PBEsol ΔSCF on r²SCAN+rVV10 geometries predicts that a surface Ti atom (bonded to H and 7 Si, and to Si of the adsorbate; 0.1 Å above the adsorbate-free surface's top heavy atom) beside intact adsorbed SiH4 on bare (001) surface of C54-TiSi₂ (adsorbed at an areal density of 0.64/nm²) (remark: its lab check passed, but had no case like this; the thin slab distorts; the surface is metastable, as it has a lower form) has a Ti 2p3/2 relative binding energy (substrate line set to zero) of 0.47 eV.
PBEsol ΔSCF on r²SCAN+rVV10 geometries gives a Ti atom (bonded to 4 Cl, and to O of the surface) of intact adsorbed TiCl4 on amorphous InGaZnO4 with 6.9 OH per nm² (coverage 0.86 per nm²) (remark: not checked against measurements; one small patch, and a learned potential made the glass; the surface is metastable, as it has a lower form; a bond of the surface opens; less sure, as electrons probably drifted into a level that the hole pulls down; less sure for a transition metal in a compound) a Ti 2p3/2 BE shift from Ti with 4 bonded Cl neighbors in TiCl₄ vapor of -2.55 eV.
r²SCAN ΔSCF on r²SCAN+rVV10 geometries gives a Ti atom (bonded to 4 O, and to 3 O of the surface) of intact adsorbed Ti(OiPr)4 on bare (0001) surface of α-Al₂O₃ (adsorbed at an areal density of 0.73/nm²) (remark: not checked against measurements; less sure, as electrons probably drifted into a level that the hole pulls down; less sure for a transition metal in a compound) a core-level Ti 2p3/2 binding-energy shift (relative to Ti bonded to 4 O in gaseous Ti(OiPr)4) of 1.12 eV and a final-state (screening) part of the Ti 2p3/2 shift (relative to Ti bonded to 4 O in gaseous Ti(OiPr)4) of -1.68 eV.
HSE06 ΔSCF on r²SCAN+rVV10 geometries predicts that a Ti atom (in C6H18N3Ti; bonded to 3 N, and to O of the surface) of the adsorbed product of the step O-H* + Ti(NMe2)4 → O-Ti(NMe2)3* + HNMe2 on hydroxylated anatase TiO₂(001) surface (4.7 terminal OH/nm²) (adsorbed at an areal density of 0.78/nm²) (remark: not checked against measurements; the real surface's full reconstruction is left out; the product may have lower forms; less sure for a transition metal in a compound) has a core-level Ti 2p3/2 binding-energy shift (relative to Ti bonded to 4 N in gaseous Ti(NMe2)4) of 0.42 eV.